{"compound": "the reaction H2* + F* → HF* + H* on Mo(110) precovered with 7.1 F per nm²", "system": "1.12 nm² cell", "method": "r2SCAN+rVV10//rev-vdW-DF2", "remark": "the same calculation in rev-vdW-DF2 missed its lab check on clean surfaces' barriers; the layer rearranges into a higher form than its reference, and a lower one may exist; the clean surface's value is doubtful", "difference in gas-referenced transition-state energy between the covered and clean surfaces (covered − clean) [eV]": 0.53}
{"compound": "reaction Ru(chd)(CO)3* → Ru(cyclo[CH2CHCHCHCHCH])(CO)3* + H* on Ru(0001) precovered with 5.0 O per nm²", "system": "1.59 nm² cell, chd: 1,3-cyclohexadiene", "method": "r2SCAN+rVV10//rev-vdW-DF2", "remark": "the same calculation in rev-vdW-DF2 missed its lab check on clean surfaces' barriers; the barrier may be too high, as the path starts above the reactants' lowest state; it binds differently on the clean surface", "difference in gas-referenced transition-state energy between the covered and clean surfaces (covered − clean) [eV]": 1.53}
{"compound": "ALD surface step RhCl(PF3)2* + Si* → Rh(PF3)2* + SiCl* on Rh(111) with 10.2 nm⁻² of preadsorbed Si", "system": "1.57 nm² cell", "method": "optB88-vdW//rev-vdW-DF2", "remark": "the same calculation in rev-vdW-DF2 missed its lab check on clean surfaces' barriers; the clean surface's value is doubtful; the barrier may be too low, as DFT didn't follow the whole path; the clean surface's cell may differ in width", "difference in gas-referenced transition-state energy between the covered and clean surfaces (covered − clean) [eV]": 0.59}